Calculated properties

CO on clean GaSb(110), molecularly adsorbed at 0.63 per nm² by r2SCAN+rVV10 (remark: this method missed its lab check) → adsorption energy (negative if bound) -0.52 eV
pseudomorphic Al0.25Ga0.75N on GaN(0001), N atom (bonded to 4 Ga at 1.86 to 2.01 Å; 3.2 Å from the defect's centre; 6.1 Å into the GaN from the interface at the N face (000-1) of GaN) at an N vacancy (charge +3; 6.2 Å into the GaN from the interface at the N face (000-1) of GaN) in a stack by PBEsol ΔSCF on HSE06 geometries (remark: atoms' shifts narrowly missed their lab check; one small model of the interface; the alloy is an ordered stand-in) → N 1s binding energy shift referenced to the average in the interior of defect-free GaN 1.14 eV, ΔE_init(N 1s) relative to the mean binding energy inside defect-free GaN 1.27 eV, N 1s final-state shift vs. the average peak position in the interior of the pristine GaN -0.13 eV
a 5-atom Zn cluster on monolayer 1T-PtSe2, unreacted with the surface by rev-vdW-DF2 (remark: the same calculation in r2SCAN+rVV10 missed its lab check; the flat form isn't level) → energy of the non-flat (heaped or upright) geometry referenced to the flat-lying geometry 0.27 eV
Ag(111) (clean), gain peak (mostly the antisymmetric C-H stretch of CH3 bonded to Si) in the infrared difference spectrum (after less before, reacting groups only, field normal to the surface, 20 cm-1 line width) of the step SiMe3(NMe2) → SiMe3* + NMe2*, slab model with a cell area of 1.2 nm² by r2SCAN+rVV10 (remark: such values missed their lab check in r2SCAN+rVV10; the product may have lower forms) → harmonic frequency ω 3060 1/cm
a 6-layer stack of MoS2 in AbA CaC AbA CaC AbA BcB stacking, sites lettered from the bottom, anions in capitals by optB86b-vdW (remark: not checked against measurements) → computed energy gap 0.95 eV
reaction Al(CH3CH(CH2)CH3)2(CH3O)* → Al(CH3CH(CH2)CH3)(CH3O)* + CH3CH(CH2)CH3* on Al-terminated D023-ZrAl3(110) by optB88-vdW//rev-vdW-DF2 (remark: this method puts whole depositions too far uphill) → reaction energy with each species adsorbed separately -0.19 eV
bare Ge(100) p(2×2) surface with tilted dimers, Cl atom (bonded to Mo, and to Ge of the surface; one of 4 alike) of intact adsorbed MoOCl4, adsorption density 0.78 nm⁻² by r2SCAN+rVV10 (remark: at best metastable, as a reacted form is lower) → Cl-Mo bond distance 2.46 angstrom, r(Cl_ads–Ge_surf) 2.43 angstrom, z coordinate relative to the highest non-hydrogen atom of the slab without adsorbate 1.3 angstrom
HfO2/SiO2 on s-Si0.5Ge0.5(001) (pseudomorphic to Si), Si atom (bonded to 2 Si at 2.40 to 2.44 Å and 1 Ge at 2.46 Å; 0.0 Å from the defect's centre; 0.2 Å into the Si0.5Ge0.5 from the Si0.5Ge0.5/SiO2 interface at the channel's upper face) at a Si dangling bond (backed by two Si and one Ge) (charge -1; 0.2 Å into the Si0.5Ge0.5 from the Si0.5Ge0.5/SiO2 interface at the channel's upper face) in a stack by HSE06 ΔSCF (remark: atoms' shifts narrowly missed their lab check; one small model of the interface; the alloy is an ordered stand-in; the frozen core made Si's shifts 12% too large in test molecules) → Si 2p binding energy shift referenced to the average in the interior of defect-free Si0.5Ge0.5 -1.18 eV
reaction Ir(cod)Cp(g) + 23/5 N2H4(g) → Ir(s) + 46/5 HCN(g) + 11/2 H2(g) + 19/5 CH4(g), cod: 1,5-cyclooctadiene by ωB97M-V with measured sublimation enthalpies (remark: this method missed its lab check) → 298 K reaction enthalpy 3.95 eV
substitutional Ga on an Al site near the amorphous Al2O3/amorphous InGa3Zn2O8 interface, 1.8 Å into the amorphous Al2O3 from interface 1, at a site bonded to 4 O, Fermi level at the VBM of amorphous InGa3Zn2O8, against α-Ga and fcc Al by HSE06 (remark: one site in one model; a hybrid's energy for a metal is a doubtful reference; not checked against measurements) → defect formation energy E_f for q = 0 2.75 eV
ordered AlSb0.5As0.5 (P-4m2, tetragonal), Cl atom occupying a Sb lattice site, atomically ordered alloy by DD-RSH-CAM (remark: spin-orbit coupling matters here, and is left out) → (+2/0) CTL above the VBM 0.61 eV, (+2/0) CTL below the CBM 0.81 eV
rock salt Al0.67Sc0.33N with Mg on 4.17% of the cation sites and Ti on 4.17% of the cation sites, stress-free, one quasi-random Al28Sc16Ti2Mg2N48 cell by r2SCAN+rVV10 → effective coordination number around Al 5.8, average bond length of Al 2.073 angstrom, effective coordination number around Sc 5.9, average bond length of Sc 2.165 angstrom, effective coordination number around Mg 5.8, average bond length of Mg 2.167 angstrom
W(110) (clean surface), surface W atom (bonded to 10 W, and to N of the adsorbate; 0.1 Å above the adsorbate-free surface's top heavy atom; one of 4 alike) beside the adsorbed product of the step Ta(NMe2)5 → Ta(NMe2)4* + NMe2*, adsorption density 0.88 nm⁻² by r2SCAN on r2SCAN+rVV10 geometries (remark: the product may have lower forms) → W Bader charge (ground state) 0.14 e, Bader charge of W with the core hole (hole charge included) -0.47 e, initial-state W 4f7/2 CLS range over like atoms (max − min) 0.10 eV
Q³ α-cristobalite SiO2(101) surface (4.9 SiOH nm⁻²), band of the bend of CH bonded to two C and Ru (mixed with the C-C stretch of CH bonded to two C and Ru; the 3rd highest in wavenumber of 5 such; 2 modes per cell) at the reacting site before the step O-Ru(C5H5)* + HCOOH → O-Ru(O2CH)* + CpH (earlier: RuCp2 binds at O-H and loses Cp as CpH), slab model with a cell area of 1.6 nm² by r2SCAN+rVV10 (remark: such values missed their lab check in r2SCAN+rVV10) → lowest harmonic frequency in the band 1053 1/cm, harmonic frequency ω of the band's highest-frequency mode 1057 1/cm
(0001)-oriented wurtzite Zn0.67Mg0.33O between short-circuited zirconium-terminated ZrN(111) electrodes, 8-cation-layer film, minority cations ordered in zigzag chains, rocksalt ZrN electrodes strained to the film lattice, monodomain by LDA on r2SCAN+rVV10 geometries (remark: the same calculation in r2SCAN+rVV10 missed its lab check; an interface reacted; carriers spilled into the film in r2SCAN+rVV10, so barriers and fields reflect a pinned band edge, not the interface; includes any change in the interface's bonding) → change in electron Schottky barrier height on polarization reversal (P away from minus toward the electrode) 0.57 eV
stepped silicon (001)-(2×1) surface, rebonded SB edge structure, all other surface sites capped by H, reaction SiCl3* + H* → SiCl2* + HCl(g) (elimination from an adsorbed fragment; the group's Cl leaves with the other site's H, and its Si atom bonds to that site) at two neighbouring rebonded atoms at a step's foot (Si-SiCl3 and Si-H), 4.73 nm² simulation cell by r2SCAN+rVV10 → Si-Si bond length of the newly formed bond in the product 2.40 angstrom
reaction of SiH2I2 with (CH3)3CNH2 to form SiHI2NHC(CH3)3 and H2 in the gas phase by ωB97X-D3(BJ) → ΔS_rxn at 298 K and 1 bar -55.0 J/(mol K), ZPE contribution to the enthalpy of reaction -19.1 kJ/mol
substitutional O replacing the dangling-bond As of the Ga3 back-bonded site near the HfO2–GaAs(110) interface, 1.1 Å deep in GaAs from interface 2, the bottom (110) face of GaAs in contact with HfO2 by HSE06 (remark: one site in one model; the defect moves or rebonds away from this site; includes a wider rearrangement of the stack; this method missed its lab check) → thermodynamic charge transition level ε(0/-2) referenced to the GaAs valence band maximum 0.64 eV
wurtzite GaN (P63mc), Sn on Ga's site next to interstitial H, charge +1, spin 1/2, about Cs symmetry, nucleus: N with 1 H at 1.03 Å and 3 Ga at 1.97 Å, 2.54 Å from the atom with the most spin by r2SCAN on HSE06 geometries (remark: this charge is never the stable one) → ¹⁴N NQCC 1.70 MHz, Voronoi atomic spin population ρ 0.095 electrons
gaseous ZnEtI, name: ethyliodozinc by G0W0@ωB97X-D3(BJ)//ωB97X-D3(BJ) → BE of occupied level 1 (levels counted from the highest, degeneracies grouped) 9.7 eV
Mg on Al's site near the interface of amorphous Al2O3 on amorphous InGaZnO4, 0.5 Å into the amorphous Al2O3 from interface 2, at a site bonded to 4 O by TASK (remark: one site in one model; shallow levels aren't counted) → stable charge state at the a-InGaZnO4 VBM 0.00 e, thermodynamically stable charge state for EF at the a-InGaZnO4 CBM -1 e
HfZrO4 (Pc), Y on Hf's site next to interstitial H, polar orthorhombic phase, Hf and Zr in alternate (001) planes, charge -1, spin 1/2, about C1 symmetry, nucleus: Zr with 7 O at 2.03 to 2.30 Å, 3.55 Å from the atom with the most spin by r2SCAN on HSE06 geometries (remark: hardly checked against measurements for such a metal; this charge is never the stable one; the orbital term is left out, and may be large; the isotropic part lacks core polarization; in a test radical the isotropic part was over 25% off the all-electron value) → axial hyperfine parameter b of ⁹¹Zr (defined by A∥ = a + 2b) -0.67 MHz
a-In–Ga–Zn–O with cation ratio In:Ga:Zn = 2:1:3, O atom (bonded to 1 In, 2 Ga and 1 Zn; 2.94 Å from the defect) at interstitial H (charge +1; as a hydroxyl; nearest metals In at 2.6 Å, Ga at 2.6 Å, In at 2.7 Å, In at 3.1 Å and In at 3.2 Å) by HSE06 on r2SCAN geometries (remark: such values missed their lab check; a learned potential made the glass; includes a lasting rearrangement of the glass) → ¹⁷O quadrupolar coupling constant C_Q 3.47 MHz
glassy In2O3, reaction In-O + H2 → In-H + H-O of one molecule with one In-O bond, at one 2.05 Å bond selected for low product energy, attacked In coordinated by 5 O, leaving O by 3 In, In–O–In angles of 100° and 141° to the breaking bond by r2SCAN on r2SCAN+rVV10 geometries (remark: not checked against measurements; a learned potential made the glass; the search is unsure in glasses with a metal) → relative energy ΔE of the reactant complex (free gas + empty glass = 0) 0.87 eV
H3PO4-assisted hydrolysis of the B-O bond in B(OH)2-OSi(OH)3 (a borosilicate glass cluster model) in aqueous solution, associative attack at 1 molar etchant, with 3 more water molecules included explicitly by r2SCAN-D4/SMD//B3LYP-D4 (remark: this method missed its lab check) → relative free energy of the product complex (PC) at 25 °C, with the sum of the isolated reactants set to zero 12.5 kJ/mol
aluminum nitride, complex of a Ge atom occupying an Al lattice site and a S atom occupying a N lattice site, charge -1, spin 1/2, about Cs symmetry, nucleus: N with 4 Al at 1.86 to 1.92 Å, 3.11 Å from the atom with the most spin, mean of 2 alike by HSE06 → ¹⁴N Fermi contact hyperfine constant 8.44 MHz, nitrogen-14 anisotropic hyperfine parameter (A∥ − a)/2 0.76 MHz, ¹⁴N NQCC 0.26 MHz, EFG asymmetry parameter η 0.85, Voronoi atomic spin population ρ 0.020 electrons, l = 0 projected spin population in the atom's PAW sphere 0.003 electrons
rock salt AlN with Mg on 12.5% of the cation sites and Zr on 12.5% of the cation sites, stress-free, one quasi-random Al36Mg6Zr6N48 cell by LDA (remark: the same calculation in r2SCAN+rVV10 missed its lab check) → energy relative to the wurtzite phase 132.5 meV per formula unit
monoclinic hafnium oxide (P21/c, monoclinic), complex of a N atom occupying an O lattice site and a S atom occupying an O lattice site, charge 0, spin 1/2, on the O site with 4 Hf at a mean 2.20 Å and the O site with 3 Hf at a mean 2.08 Å, about C1 symmetry, nucleus: N with 4 Hf at 2.14 to 2.33 Å, part of the defect and with the most spin by PBEsol on HSE06 geometries (remark: this charge is never the stable one) → ¹⁴N Fermi contact hyperfine constant 26.6 MHz, nitrogen-14 anisotropic hyperfine parameter (A∥ − a)/2 18.3 MHz, ¹⁴N NQCC 3.19 MHz, Voronoi atomic spin population ρ 0.385 electrons
(100)-oriented LiF surface, ligand transfer F* + SiI4 → I* + SiFI3, which hands I to a top Li atom (originally bonded to 5 F), in-plane supercell area: 1.18 nm2 by HSE06-D3(BJ)//r2SCAN+rVV10 (remark: not checked against measurements) → adsorption energy of the reactant in the initial state, negative when bound -0.98 eV, reaction energy to the adsorbed products, referenced to the separated reactants, excluding desorption -0.25 eV, E_rxn for the most stable form of the surface found, isolated reactants to isolated products -0.25 eV
β-ZrF4(100), ligand transfer F* + TiCl4 → Cl* + TiFCl3, which hands Cl to a top Zr atom (originally bonded to 6 F; already with 1 Cl in place of as many F), 1.54 nm² cell by transition-state theory on rev-vdW-DF2//r2SCAN+rVV10 (remark: r2SCAN+rVV10 missed its lab check on barriers; a higher saddle may lie on the way; a lower path may exist) → log10 of the reaction rate per free site (s⁻¹) from the gas at 1 Torr and 150 °C -5.9, log10 of the reaction rate per free site (s⁻¹) from the gas at 1 Torr and 250 °C -4.6, log10 of the reaction rate per free site (s⁻¹) from the gas at 1 Torr and 350 °C -3.8, log10 of the unimolecular rate constant in s⁻¹ at 150 °C, adsorbed state to transition state 1.6, log10 of the unimolecular rate constant in s⁻¹ at 250 °C, adsorbed state to transition state 3.7, log10 of the unimolecular rate constant in s⁻¹ at 350 °C, adsorbed state to transition state 5.1
glassy La2O3, reaction La-O + H2 → La-H + H-O of one molecule with one La-O bond, one bond chosen as representative, 2.41 Å long, coordination 7 O at the attacked La and 3 La at the leaving O, angles to the bond at that O 104° and 122° by rev-vdW-DF2 on r2SCAN+rVV10 geometries (remark: barely checked against measurements; a learned potential made the glass; other bonds change too; probably about 0.2 eV too low, to judge by coupled cluster on molecules; the search is unsure in glasses with a metal; the attacked bond doesn't fully break; the product is barely a minimum) → transition-state energy above the molecule's lowest state beside the bond 0.48 eV
Ta_Hf paired with an adjacent V_S in unsupported monolayer 1T-HfS2 by HSE06 (remark: depends on the cell's size; the carrier is lower when delocalised; such values missed their lab check) → acceptor ionization energy (0/-1) 2.46 eV, (0/-1) CTL below the CBM -0.27 eV, absolute (0/-1) transition level (vacuum level = 0) -4.60 eV, (-1/-2) CTL above the VBM 2.82 eV, (-1/-2) CTL below the CBM -0.63 eV, absolute (-1/-2) transition level (vacuum level = 0) -4.24 eV